First-principles data

We ran r2SCAN+rVV10 on GaN:Li,Si (2.08 and 4.17 cat%, respectively), layered hexagonal structure with the layers fixed flat (σ = 0, single SQS configuration, Ga<sub>45</sub>Si<sub>2</sub>LiN<sub>48</sub>) and found that its volume per cation site is 21.94 Å³ and its c/a ratio is 1.421.
When wurtzite AlN doped with O (6.25% of anion sites), charge-compensated by cation vacancies (2.08% of cation sites) ((0001) film at -1% biaxial strain, Al47N45O3 cell, uniform polarization reversal through the layered hexagonal structure) is calculated with r2SCAN+rVV10, the volume per cation site (at the transition state) is 18.13 Å³, the c/a ratio (at the transition state) is 1.443 and the theoretical band gap (at the transition state) is 4.34 eV.
We ran r2SCAN+rVV10 on rs-AlN with 8.33 cation% Li and 16.7 cation% Hf (σ = 0, single SQS configuration, Al<sub>36</sub>Hf<sub>8</sub>Li<sub>4</sub>N<sub>48</sub>) and found that its volume per cation site is 18.11 Å³.
When polar orthorhombic (Pca21) Hf<sub>0.5</sub>Zr<sub>0.5</sub>O<sub>2</sub> with Al on 12.5% of the cation sites and Mo on 6.25% of the cation sites (σ = 0, single SQS configuration, Hf<sub>13</sub>Zr<sub>13</sub>Al<sub>4</sub>Mo<sub>2</sub>O<sub>64</sub>) is calculated with r2SCAN+rVV10, the volume per cation site is 33.09 Å³ and the mean polar displacement of the anions from their fluorite sites is 0.188 Å.